Calculated properties

evGW0 from r2SCAN gives SrCaHf2O6 in R3 a least direct gap by evGW0 of 7.09 eV.

evGW0 from r2SCAN gives SnAs2O7 in C2 a least direct gap by evGW0 of 5.81 eV.

evGW0 from r2SCAN gives LaTaO4 in P2/c a least direct gap by evGW0 of 6.94 eV.

evGW0 from r2SCAN gives ScSbS3 in Pnma a least direct gap by evGW0 of 2.63 eV.